Computed values

Q: What does HSE06 (partly with r2SCAN force constants) + T-matrix and Boltzmann transport give for W_C in 3C-SiC (charge state +2, off-center W, free-carrier scattering neglected, defect concentration 1×10²⁰ cm⁻³) (remark: the same calculation in r2SCAN missed its lab check on dopants that give free carriers; may not be converged in the phonon mesh; from a small supercell, whose images affect the defect strongly)?
A: The lattice thermal conductivity at 300 K (with only the defect's mass change) is 171 W/(m K).